DFT results

At the rev-vdW-DF2 level, NH2 adsorbed on Ir(111) precovered with 1.9 hfac per nm² (1.61 nm² cell, hfac: hexafluoroacetylacetonate) (remark: this method missed its lab check on clean surfaces; the layer rearranges into a higher form than its reference, and a lower one may exist; the clean surface's cell may differ in width) shows an adsorption energy penalty vs. the clean surface (positive = weaker binding) of -0.10 eV.
According to RPBE//rev-vdW-DF2, N2H4 adsorbed on Ru(0001) precovered with 1.3 hfac per nm² (1.59 nm² cell, hfac: hexafluoroacetylacetonate) (remark: the same calculation in rev-vdW-DF2 missed its lab check on clean surfaces; the clean surface's cell may differ in width) has an adsorption energy penalty vs. the clean surface (positive = weaker binding) of -0.58 eV.